Computed values

We ran rev-vdW-DF2 on hexagonal Mo1 Te8 W3 (P-6m2) and found that its highest zone-centre vibration of the computed cell is 269.5 cm⁻¹ and its energy of mixing from MoTe2 and WTe2 in the P-6m2 structure is -2.986 meV/atom. When monoclinic Ca2 Cu4 S1 Se3 (Cm) is calculated with HSE06, the highest zone-centre vibration of the computed cell is 255.4 cm⁻¹ and the energy of mixing from CaCu2S2 and CaCu2Se2 in the P-3m1 structure is 5.113 meV/atom. When Rb2PdClF2Br (Amm2) is calculated with r2SCAN, the highest zone-centre vibration of the computed cell is 486.0 cm⁻¹ and the energy of mixing from Rb2PdF3Br and Rb2PdCl3Br in the Amm2 structure is 9.964 meV/atom. We ran HSE06+D3(BJ) on monoclinic Bi1 Br1 I1 P1 Te2 (Pm) and found that its highest zone-centre vibration of the computed cell is 315.6 cm⁻¹ and its energy of mixing from BiPTe2I2 and BiPTe2Br2 in the Pm structure is 2.291 meV/atom. We ran HSEsol+SOC on tetragonal Ga4 Ge2 Se1 Te1 (I-4) and found that its highest zone-centre vibration of the computed cell is 301.7 cm⁻¹ and its energy of mixing from Ga2GeTe and Ga2GeSe in the I-42d structure is 8.809 meV/atom. We ran PBEsol on orthorhombic H3 Li1 Na1 Rb1 (Imm2) and found that its highest zone-centre vibration of the computed cell is 1023 cm⁻¹. We ran r2SCAN on orthorhombic Ba1 O8 Sr3 (Imm2) and found that its highest zone-centre vibration of the computed cell is 914.3 cm⁻¹. When tetragonal Ba2 Sb1 (I4/mmm) is calculated with PBEsol, the highest zone-centre vibration of the computed cell is 111.4 cm⁻¹. We ran PET-OMAD-S (machine-learned potential) on Y2GeS (R-3m) and found that its highest zone-centre vibration of the computed cell is 253.4 cm⁻¹. We ran PBEsol on monoclinic Al1 As1 Si1 (Cm) and found that its highest zone-centre vibration of the computed cell is 466.2 cm⁻¹. We ran PBEsol on rhombohedral K1 Rh1 Se1 Te1 (R3m) and found that its highest zone-centre vibration of the computed cell is 218.0 cm⁻¹ and its energy of mixing from KRhSe2 and KRhTe2 in the R-3m structure is 5.615 meV/atom. When orthorhombic Cu8 In2 Ni1 Pd1 (Immm) is calculated with PET-OMat-S (machine-learned potential), the highest zone-centre vibration of the computed cell is 234.5 cm⁻¹. We ran r2SCAN on triclinic Hf1 O12 Sn3 Zn4 (P-1) and found that its highest zone-centre vibration of the computed cell is 734.1 cm⁻¹. When rhombohedral Li1 Nb1 Se3 (R3c) is calculated with MACE-MPA-0 (machine-learned potential), the highest zone-centre vibration of the computed cell is 279.0 cm⁻¹. When K4BeBi2 (R-3m) is calculated with HSE06, the highest zone-centre vibration of the computed cell is 666.4 cm⁻¹. When monoclinic O8 Sn3 Zr1 (Cm) is calculated with PBEsol, the highest zone-centre vibration of the computed cell is 854.6 cm⁻¹ and the energy of mixing from SnO2 and ZrO2 in the C2/m structure is -2.806 meV/atom. When monoclinic Al1 Ga3 P2 Sb2 (C2) is calculated with HSE06, the highest zone-centre vibration of the computed cell is 424.9 cm⁻¹ and the energy of mixing from Al2PSb and Ga2PSb in the I-42d structure is 2.073 meV/atom. We ran r2SCAN on orthorhombic As1 Bi1 Cd1 Sn1 (I2_12_12_1) and found that its highest zone-centre vibration of the computed cell is 197.6 cm⁻¹. We ran PBEsol on Cd2ZnSe2Te (I-4m2) and found that its highest zone-centre vibration of the computed cell is 192.7 cm⁻¹. We ran PET-MAD-S 1.6 (machine-learned potential) on orthorhombic Nb4 Pt1 (Fmmm) and found that its highest zone-centre vibration of the computed cell is 237.7 cm⁻¹. When NaLiClBr (Pmm2) is calculated with r2SCAN, the highest zone-centre vibration of the computed cell is 324.9 cm⁻¹ and the energy of mixing from Li2ClBr and Na2ClBr in the P-4m2 structure is 10.69 meV/atom. When tetragonal Cl1 F1 K1 (I4/mmm) is calculated with HSE06, the highest zone-centre vibration of the computed cell is 495.8 cm⁻¹. We ran PET-MAD-S 1.6 (machine-learned potential) on tetragonal Cl1 Fr2 I4 Nb1 Se1 (I4mm) and found that its highest zone-centre vibration of the computed cell is 347.9 cm⁻¹ and its energy of mixing from Fr2NbSeCl5 and Fr2NbSeI5 in the I4mm structure is 8.893 meV/atom. We ran r²SCAN+D3(BJ) on triclinic Hf1 S2 Se2 Ti1 (P1) and found that its highest zone-centre vibration of the computed cell is 333.2 cm⁻¹.